With rVV10, we obtain for C<sub>4</sub>Br<sub>4</sub>S<sub>3</sub> in P-1, No. 2 (at 2 GPa) a hole mass (harmonic mean over directions) of 2.307 m_e.